Computed values

| Compound | Case | Functional | Remark | r(Cl-Ga) at the TS, bond formed [Å] | r(S-O) at the TS, bond formed [Å] | S-Cl separation at the saddle point (bond broken in the reaction) [Å] | Lower limit of the imaginary vibrational frequency at the transition state [1/cm] |
|---|---|---|---|---|---|---|---|
| bare (010) surface of β-Ga2O3 | ligand transfer O* + SO2Cl2 → O-SO2Cl* + Cl*, which hands Cl to a top Ga atom (originally bonded to 3 O), surface unit cell of 1.37 nm² | r2SCAN+rVV10 | the surface is metastable, as it has a lower form | 2.45 | 2.24 | 2.17 | 114 |